Computed values

CdZn3S4 (P-43m, no. 215) was studied in r2SCAN (remark: without LO-TO splitting), where its maximum zone-center phonon frequency (no LO-TO splitting) equals 324 cm⁻¹.

TaIrZn (Imm2) was studied in r2SCAN (remark: without LO-TO splitting), where its maximum zone-center phonon frequency (no LO-TO splitting) equals 228 cm⁻¹.

In4NAs2Sb (I-42m, no. 121) (at 0.5 GPa) was studied in LDA (remark: without LO-TO splitting), where its maximum zone-center phonon frequency (no LO-TO splitting) equals 494 cm⁻¹.

CaPbCdO2Br2 (Cm, no. 8) was studied in HSE06 (remark: without LO-TO splitting), where its maximum zone-center phonon frequency (no LO-TO splitting) equals 500 cm⁻¹.

Rb2TaSI5 (I4mm, no. 107) (on the lattice of Rb2TaSBr5) was studied in HSE06 (remark: without LO-TO splitting), where its maximum zone-center phonon frequency (no LO-TO splitting) equals 493 cm⁻¹.

Within PBEsol, CaS3 (Aea2, no. 41) (remark: without LO-TO splitting) is found to have a maximum zone-center phonon frequency (no LO-TO splitting) of 479 cm⁻¹.

Within PBEsol, Mn2AlB2 MAB phase (+1% uniaxial strain along [100]) (remark: without LO-TO splitting) is found to have a maximum zone-center phonon frequency (no LO-TO splitting) of 912 cm⁻¹.

W4S3Se5 (P3m1, no. 156) was studied in rVV10 (remark: without LO-TO splitting), where its maximum zone-center phonon frequency (no LO-TO splitting) equals 395 cm⁻¹.

Within PBEsol, Ru2Si (Fm-3m, no. 225) (remark: without LO-TO splitting) is found to have a maximum zone-center phonon frequency (no LO-TO splitting) of 404 cm⁻¹.

Within PET-MAD-S 1.6 (machine-learned potential), FrPb2F5 (I4/mmm, no. 139) (remark: without LO-TO splitting) is found to have a maximum zone-center phonon frequency (no LO-TO splitting) of 260 cm⁻¹.

YNi2Zn4 (I4/mmm) was studied in SevenNet-l3i5 (machine-learned potential) (remark: without LO-TO splitting), where its maximum zone-center phonon frequency (no LO-TO splitting) equals 233 cm⁻¹.

Cd3SSe2 (P3m1, no. 156) was studied in Stillinger-Weber (force field) (remark: without LO-TO splitting), where its maximum zone-center phonon frequency (no LO-TO splitting) equals 366 cm⁻¹.

BaPdCuGa (R3m, no. 160) (+3% biaxial strain in the (0001) plane) was studied in r2SCAN (remark: without LO-TO splitting), where its maximum zone-center phonon frequency (no LO-TO splitting) equals 167 cm⁻¹.

Sn5S2Te3 (C2/m, no. 12) (on the lattice of Ge5S2Te3) was studied in r2SCAN (remark: without LO-TO splitting), where its maximum zone-center phonon frequency (no LO-TO splitting) equals 226 cm⁻¹.

MgTiF6 (R-3, no. 148) was studied in HSE06 (remark: without LO-TO splitting), where its maximum zone-center phonon frequency (no LO-TO splitting) equals 683 cm⁻¹.

SrInSn (P63mc, no. 186) was studied in PET-OMat-S (machine-learned potential) (remark: without LO-TO splitting), where its maximum zone-center phonon frequency (no LO-TO splitting) equals 139 cm⁻¹.

Ba4CdTe5 (I4/mmm, no. 139) was studied in PBEsol (remark: without LO-TO splitting), where its maximum zone-center phonon frequency (no LO-TO splitting) equals 157 cm⁻¹.

Within HSE06, Cd4HgSSe4 (R3m, no. 160) (remark: without LO-TO splitting) is found to have a maximum zone-center phonon frequency (no LO-TO splitting) of 274 cm⁻¹.

Within rev-vdW-DF2, WPt2 (Immm, no. 71) (at 4 GPa) (remark: without LO-TO splitting) is found to have a maximum zone-center phonon frequency (no LO-TO splitting) of 194 cm⁻¹.

Fr2BaSrF6 (Fm-3m, no. 225) (-2% biaxial strain in the (111) plane) was studied in r2SCAN (remark: doubtful: the cell may not be fully relaxed; without LO-TO splitting), where its maximum zone-center phonon frequency (no LO-TO splitting) equals 439 cm⁻¹.

Within r2SCAN, Hf2SSeTe2 (Imm2, no. 44) (remark: without LO-TO splitting) is found to have a maximum zone-center phonon frequency (no LO-TO splitting) of 255 cm⁻¹.

Co2FeSi (Fm-3m) (-2.4% uniaxial strain along [001]) was studied in HSEsol (remark: without LO-TO splitting), where its maximum zone-center phonon frequency (no LO-TO splitting) equals 349 cm⁻¹.

BaMgSe2 (R3m, no. 160) was studied in PBEsol (remark: without LO-TO splitting), where its maximum zone-center phonon frequency (no LO-TO splitting) equals 257 cm⁻¹.

Cd3SnSeTe3 (R3m, no. 160) (on the lattice of Cd3ZnSeTe3) was studied in HSE06 (remark: without LO-TO splitting), where its maximum zone-center phonon frequency (no LO-TO splitting) equals 184 cm⁻¹.